{"compound": "reaction of F⁻ in water that breaks the Si-O bond of Si(C2H5)(CH3)2-OSiH3 (cluster model of a silylated oxide or low-k film)", "system": "1 M etchant, 3 more waters treated explicitly, associative channel", "method": "PBE0-D3(BJ)/SMD//B3LYP-D4", "remark": "this method missed its lab check", "Gibbs free energy of activation ΔG‡ at 25 °C for the greatest climb from the reactants or any previously reached minimum [kJ mol⁻¹]": 99.1, "log10 of the Eyring rate constant per bond (s⁻¹) at 25 °C and 1 M etchant": -4.6}
{"compound": "capacitor at V = 0 (film: wurtzite Al0.67Sc0.33N (0001), both electrodes: TiN (111) with Ti termination)", "system": "8 cation planes thick, ordered alloy with zigzag chains of the rarer cation, rock-salt TiN strained to fit the film, single domain, with Ga in place of all the outermost cations at its top interface", "method": "LDA on r2SCAN+rVV10 geometries", "remark": "not checked against measurements; the electrode is strained by up to 5.6%; an interface reacted; carriers spilled into the film in r2SCAN+rVV10, so barriers and fields reflect a pinned band edge, not the interface", "Δ[(φ_n,top + φ_n,bottom)/2] between polarization states (up − down) [eV]": -0.07}
{"compound": "O_i near the SiO2/Si0.5Ge0.5(001) interface, Si0.5Ge0.5 strained to Si", "system": "7.0 Å into the Si0.5Ge0.5 from interface 2, bonded to 2 Si at charge 0", "method": "HISS", "remark": "one site in one model; shallow levels aren't counted", "thermodynamically stable charge state for all Fermi levels in the Si0.5Ge0.5 gap [e]": 0.00}
{"compound": "bond scission step SiH2I2* → SiH2I* + I* on the Co/Si-terminated (100) facet of CoSi at an initial coverage of 8.5 Cl* per nm²", "system": "A = 1.17 nm²", "method": "harmonic transition-state theory on rev-vdW-DF2", "remark": "this method missed its lab check on clean surfaces' barriers; the saddle has no imaginary mode on a rigid slab; the surface itself rearranges; the layer rearranges into a higher form than its reference, and a lower one may exist; the barrier may be too low, as DFT didn't follow the whole path", "log10 γ (reaction probability per gas-phase collision with the surface, no blocking by the layer, 300 °C)": -22.9}
{"compound": "fluorinated bixbyite Y2O3(111) (3.1 bridging F/nm²) after adsorption of 1.0 HF/nm²", "system": "cell area 1.94 nm²", "method": "RPBE//r2SCAN+rVV10", "change in vacuum level on surface modification, aligned to the potential in the slab interior [eV]": -0.28}
{"compound": "Mn interstitial impurity inside a free-standing trigonal-prismatic (2H) MoTe2 monolayer", "method": "HSE06", "remark": "such sites, shapes and spins missed their lab check", "nearest-neighbor Mn–Mo distance in charge state +1 [angstrom]": 2.42, "Bader partial charge on the Mn atom, cell charge +1 [e]": 0.50, "M_tot (spin only, q = 0) [μ_B]": 3, "nearest-neighbor Mn–Mo distance in charge state 0 [angstrom]": 2.39, "Bader partial charge on the Mn atom, cell charge 0 [e]": 0.48, "nearest-neighbor Mn–Mo distance in charge state -1 [angstrom]": 2.43}
{"compound": "amorphous In-Zn-O with In:Zn = 1:3", "system": "O atom (neighbours Zn at 1.91 Å (which has 4 O), Zn at 1.96 Å (4 O), In at 2.07 Å (4 O); 4.51 Å from the defect) at an O vacancy holding one H (charge 0; as H on metal; the missing O was bonded to 2 In and 2 Zn; nearest metals In at 2.0 Å, Zn at 2.1 Å, Zn at 2.3 Å, In at 2.6 Å and Zn at 2.7 Å)", "method": "r²SCAN", "remark": "a learned potential made the glass; it may ionize in a larger cell; this form is never the stable one in HSE06", "s-orbital spin population in the atom's PAW sphere [electrons]": 0.006, "l = 1 projected spin population in the atom's PAW augmentation sphere [electrons]": 0.058}
{"compound": "missing Si atom close to the Si2N2O/Si(001) heterointerface", "system": "site with 4 bonded Si neighbours, 5.0 Å into Si from interface 2", "method": "HISS", "remark": "one site in one model; a nearby site is lower; a lower state of another sort isn't counted; its rebonding leaves an atom further out short of a bond; not converged with the cell's size; the same calculation in HSE06 missed its lab check", "effective Hubbard correlation energy U of the defect at charge +1 [eV]": 0.19, "effective Hubbard correlation energy U of the defect at charge 0 [eV]": 0.91}
{"compound": "InAl7N8", "space_group": "Cm", "system": "Ba on Al's site, an ordered alloy, on the 2a site with 4 N neighbours at a mean 1.91 Å, with the pure elements as reservoirs", "method": "HSE06", "remark": "not checked against measurements", "defect formation energy of the +2 charge state for E_F at the valence band edge [eV]": 5.72, "defect formation energy of the 0 charge state for E_F at the valence band edge [eV]": 6.67, "defect formation energy of the -1 charge state for E_F at the valence band edge [eV]": 8.03}
{"compound": "HfO2 on SiO2 (both amorphous)", "system": "Hf atom (bonded to 7 O at 1.96 to 2.40 Å; bonded to the added O; 0.1 Å into the amorphous SiO2 from the interface) at interstitial O (charge -2; 1.4 Å into the amorphous SiO2 from the interface) in a stack", "method": "r2SCAN ΔSCF on HSE06 geometries", "remark": "atoms' shifts narrowly missed their lab check; one small model of the interface; includes a wider rearrangement of the stack; the frozen core made Hf's shifts 21% too large in test molecules", "ΔBE (Hf 4f, same atom, with defect minus without) [eV]": -0.60}
{"compound": "O interstitial near the amorphous HfO2/monolayer MoS2 interface", "system": "in amorphous HfO2, 5.5 Å away from interface 1, relaxed coordination 1 × Hf + 1 × O in charge state +1 and 3 × Hf in charge state -2", "method": "TASK", "remark": "one site in one model; includes a wider rearrangement of the stack; the defect moves or rebonds away from this site; its depth differs with its charge; the same calculation in HSE06 missed its lab check", "effective Hubbard correlation energy U of the defect at charge 0 [eV]": 1.04, "effective Hubbard correlation energy U of the defect at charge -1 [eV]": -0.31}
{"compound": "β-Si3N4(0001) with 6.0 NH2 and 6.0 NH per nm²", "system": "band of the symmetric N-H stretch of weakly hydrogen-bonded NH2 bonded to Si (6 modes per cell) at the reacting site before the step N-H* + HfBr4 → N-HfBr3* + HBr, 1.5 nm² cell", "method": "r2SCAN+rVV10", "remark": "such values missed their lab check in r2SCAN+rVV10", "intensity-weighted band centre (harmonic) [cm⁻¹]": 3499, "harmonic wavenumber with deuterium substituted for hydrogen [cm⁻¹]": 2529}
{"compound": "the gas-phase protolysis WOCl4 + CH3SH → WO(CH3S)Cl3 + HCl", "method": "ωB97X-D3(BJ)", "new W–S bond length in the first product [angstrom]": 2.30, "Mayer bond order between the newly bonded W and S atoms in the first product": 1.34, "Hirshfeld partial charge on the W atom of the first product [e]": 0.63, "newly formed H–Cl bond distance in product 2 [angstrom]": 1.28, "Mayer bond order between the newly bonded H and Cl atoms in the second product": 0.99}
{"compound": "the reaction H2O* + O* → 2 OH* on Rh(100)", "method": "harmonic transition-state theory on optB88-vdW//rev-vdW-DF2", "remark": "the same calculation in rev-vdW-DF2 missed its lab check on barriers; the saddle is mainly another motion than the bond's breaking", "log10 of the forward rate coefficient in s⁻¹ per surface site at 200 °C, for unit coverages of the reactants": 11.6, "log10 of the forward rate coefficient in s⁻¹ per surface site at 300 °C, for unit coverages of the reactants": 11.4, "log10 of the forward rate coefficient in s⁻¹ per surface site at 400 °C, for unit coverages of the reactants": 11.2}
{"compound": "rutile (TiO2)", "system": "gold atom occupying a titanium lattice site (Au_Ti), spin magnetic moments of 0 and 1 μB in charge states -1 and -2, respectively", "method": "HISS", "remark": "depends on the cell's size; a lower state was found; such barriers missed their lab check, and real ones can be far lower", "nonradiative electron capture barrier in the Marcus approximation, charge state -1 before capture [eV]": 0.00}
{"compound": "one Si atom on free-standing monolayer h-BN with a single B vacancy", "system": "at the transition state for passing through", "method": "r2SCAN+rVV10", "highest harmonic vibrational frequency of the guest (sheet fixed) [cm⁻¹]": 760, "2nd highest harmonic wavenumber of the guest with the sheet frozen [cm⁻¹]": 759, "3rd highest harmonic frequency of the guest with the sheet frozen, imaginary given as negative [cm⁻¹]": -1178}
{"compound": "H3PO4 attack on a Ge(OH)3-OSiH3 cluster representing oxidized SiGe with Ge–O bond rupture in aqueous medium", "system": "no further explicit waters, etchant at 1 mol/L, associative path", "method": "ωB97M-V/SMD//B3LYP-D4", "remark": "this method missed its lab check", "reactant complex (RC) electronic energy relative to infinitely separated reactants [kJ mol⁻¹]": -48.2, "ΔE_elec of TS1 (Ge–O formation, H transfer) vs. separated reactants [kJ mol⁻¹]": -14.0, "ΔE_elec of the intermediate (adduct) vs. separated reactants [kJ mol⁻¹]": -32.5, "TS2 electronic energy (Ge-O bond breaks, vs. free reactants) [kJ mol⁻¹]": -20.4, "electronic energy ΔE of the product complex referenced to the free reactants [kJ mol⁻¹]": -37.5}
{"compound": "reconstructed amorphous Al2O3 with OH, plus 0.9 HCl per nm²", "system": "recoil ejection of Cl from the surface, PKA: Cl with 1 Cl–Al bond to the surface, depth from topmost atom: 0.34 Å, E_PKA = 6.255 eV, direction: outward normal, cell: 1.11 nm², temperature: 0 K, one trajectory", "method": "r2SCAN molecular dynamics", "remark": "a learned potential made the glass", "out-of-plane kinetic energy of the chlorine atom at 8.8 fs [eV]": 5.48, "out-of-plane kinetic energy of the chlorine atom at 19.3 fs [eV]": 4.33, "out-of-plane kinetic energy of the chlorine atom at 29.8 fs [eV]": 3.53, "out-of-plane kinetic energy of the chlorine atom at 41.8 fs [eV]": 2.93, "out-of-plane kinetic energy of the chlorine atom at 55.3 fs [eV]": 2.51}
{"compound": "amorphous In-Ga-O with In:Ga = 1:2", "system": "O atom (bonded to 3 In at 2.05 to 2.09 Å), no defects, quench #4", "method": "r²SCAN", "remark": "such values missed their lab check; a learned potential made the glass", "NQCC C_Q for ¹⁷O [MHz]": 4.27, "asymmetry parameter of the nuclear quadrupole interaction": 0.22}
{"compound": "Mo", "space_group": "Im-3m", "system": "pair of substitutional nickel (replacing molybdenum) and interstitial carbon atoms, 108 atoms in the defect-free supercell", "method": "r²SCAN", "remark": "not checked against measurements; the interaction reaches far, so further shells and periodic images may matter", "binding energy (most stable structure identified, positive for attraction and negative for repulsion) [eV]": 1.166}
{"compound": "an adatom of Al on free-standing monolayer SnSe (puckered)", "method": "r2SCAN+rVV10", "q at E_F = E_VBM + E_g/2 [e]": 1}
{"compound": "surface dissociation step SiClI* + * → SiI* + Cl* on Si/Ti-terminated Ti5Si3(0001)", "method": "optB88-vdW//rev-vdW-DF2", "remark": "not checked against measurements; the program warned about an electronic state", "reaction energy at infinite separation of the adsorbed species [eV]": -0.92}
{"compound": "amorphous In-Ga-Zn-O (In:Ga:Zn = 2:1:3)", "system": "Zn atom (neighbours O at 1.93, 1.95, 2.08, 2.20 and 2.39 Å; nearest metal Zn at 2.95 Å; 2.58 Å from the defect) at interstitial H (charge +1; as a hydroxyl; nearest metals Zn at 2.6 Å, Ga at 2.8 Å, In at 2.8 Å, In at 2.8 Å and Ga at 2.9 Å)", "method": "LAK on r2SCAN geometries", "remark": "such values missed their lab check; a learned potential made the glass; includes a lasting rearrangement of the glass; the sign means little, as η is near 1", "⁶⁷Zn quadrupolar coupling constant C_Q [MHz]": -21.2, "asymmetry parameter of the nuclear quadrupole interaction": 0.92}
{"compound": "amorphous Ga-Zn-O with Ga:Zn = 1:2", "system": "O atom (bonded to 4 Zn; 2.88 Å from the defect) at an O vacancy (charge 0; the missing O was bonded to 1 Ga and 3 Zn; nearest metals Zn at 1.4 Å, Zn at 1.8 Å, Zn at 1.8 Å, Ga at 3.2 Å and Zn at 3.2 Å)", "method": "r²SCAN", "remark": "such values missed their lab check; a learned potential made the glass; includes a lasting rearrangement of the glass", "NQCC C_Q for ¹⁷O [MHz]": -2.79, "asymmetry parameter of the nuclear quadrupole interaction": 0.41}